{"compound": "Mg4CdTe5", "space_group": "Cm", "system": "neutral Mg vacancy (site 4 of 4), 30-atom cell, from the pure elements", "method": "LAK", "remark": "doubtful: it includes the strain energy of another functional's geometry", "defect formation energy [eV]": 4.2}
{"compound": "AgZr2Sc2", "space_group": "I4/mmm, #139", "system": "V_Ag× center, 25-atom cell, chemical potentials of the pure elements", "method": "r2SCAN", "defect formation energy [eV]": 1.3}
{"compound": "technetium trichloride (TcCl3)", "space_group": "C2/m, #12", "system": "Cl_i× center, supercell of 32 atoms, under chlorine-rich conditions", "method": "r2SCAN+rVV10", "defect formation energy [eV]": 1.7}
{"compound": "Zn2Ti3N", "space_group": "P4132, #213", "system": "H_i× center, 24-atom cell, chemical potentials of the pure elements", "method": "MS0", "remark": "doubtful: it includes the strain energy of another functional's geometry", "defect formation energy [eV]": -0.4}
{"compound": "SnZn3CdO6", "space_group": "R3m, #160", "system": "Cd_Zn× center (site 3 of 3), 33-atom cell, chemical potentials of the pure elements", "method": "SevenNet-0 (machine-learned potential)", "defect formation energy [eV]": 0.6}
{"compound": "RhPdCuIn", "space_group": "F-43m", "system": "neutral Rh-on-Cu antisite, 32-atom cell, from the pure elements", "method": "PBEsol", "remark": "doubtful", "defect formation energy [eV]": 1.1}
{"compound": "KMg2Cd2As3", "space_group": "R-3m", "system": "neutral K vacancy, 32-atom cell, from the pure elements", "method": "AM05", "remark": "doubtful: it includes the strain energy of another functional's geometry", "defect formation energy [eV]": 2.1}
{"compound": "Al2Mg6Sr", "space_group": "P4/mmm, #123", "system": "V_Mg× center (site 2 of 3), 72-atom cell, chemical potentials of the pure elements", "method": "PET-MAD-S 1.6 (machine-learned potential)", "defect formation energy [eV]": 0.8}
{"compound": "InCo3Y3", "space_group": "Cmcm, #63", "system": "Co_In× center, 42-atom cell, chemical potentials of the pure elements", "method": "r2SCAN", "defect formation energy [eV]": 0.6}
{"compound": "Y2Pd3RhGe4", "space_group": "P-4m2", "system": "neutral Pd vacancy (5-fold site), 40-atom cell, from the pure elements", "method": "PBEsol", "defect formation energy [eV]": 1.5}
{"compound": "MgRh6Si4", "space_group": "P-6m2", "system": "neutral Rh vacancy (5-fold site), 33-atom cell, from the pure elements", "method": "PBEsol", "defect formation energy [eV]": 2.3}
{"compound": "Mg4AlNbO8", "space_group": "F-43m", "system": "neutral Nb vacancy, 56-atom cell, from the pure elements", "method": "WC", "remark": "doubtful: it includes the strain energy of another functional's geometry", "defect formation energy [eV]": 18.3}
{"compound": "Zn5AuY2", "space_group": "P21/m, #11", "system": "V_Zn× center (5-fold site), 32-atom cell, chemical potentials of the pure elements", "method": "PBEsol", "defect formation energy [eV]": 1.2}
{"compound": "In2Al3P5", "space_group": "Cm", "system": "neutral Al vacancy (site 2 of 3), 30-atom cell, from the pure elements", "method": "LDA", "remark": "doubtful: it includes the strain energy of another functional's geometry", "defect formation energy [eV]": 5.2}
{"compound": "CoFe4Mn", "space_group": "P3m1, #156", "system": "Mn_Fe× center (next to 3 Co, 6 Fe and 3 Mn), 54-atom cell, chemical potentials of the pure elements", "method": "PBEsol", "defect formation energy [eV]": -0.1}
{"compound": "TiNb2C3", "space_group": "C2/m, #12", "system": "Ti_Nb× center (site 2 of 3), 36-atom cell, chemical potentials of the pure elements", "method": "PET-OMat-S (machine-learned potential)", "defect formation energy [eV]": -0.8}